{"formula": "tetragonal hafnium silicate", "sg": "I41/amd", "case": "Si-on-Hf antisite defect neighboring B replacing Si, Cs geometry, charge q = -2", "xc": "RPBE at r2SCAN's lattice", "mean separation of the defect's boron atom from 2 neighbouring oxygen atoms [Å]": 1.468}